DFT results

Q: What does r2SCAN give for a (01-11)-oriented Sr3ZnNb2O9 surface in P-3m1 (outermost layer Sr3O3, subsurface ZnNb2O6 and, on the other side, outermost layer ZnNb2O6, subsurface Sr3O3)?
A: The average surface formation energy is 1.19 J m⁻², the position of filled surface states above the valence band edge is 0.57 eV and the directionally averaged mean tensile surface stress f is 1.5 N/m.

Q: What does r2SCAN give for a (0 0 1)-oriented LaNi2As2 surface in P4/nmm (outermost layer La, subsurface As and, on the other side, outermost layer Ni, subsurface 2 As)?
A: The average surface formation energy is 1.37 J m⁻² and the directionally averaged mean tensile surface stress f is 0.6 N/m.